Formula; System; Theory; Remark; Transition level above valence band of 4H-SiC (+2/0) [eV]
P_Si–H complex near the interface between SiO₂ and the polar faces of 4H-SiC; 5.8 Å deep in 4H-SiC, interface 1, Si-face (0001) 4H-SiC/SiO₂; DFT (r2SCAN); "one site in one model; the passivant doesn't stay bonded at the defect; the same calculation in HSE06 missed its lab check"; 1.00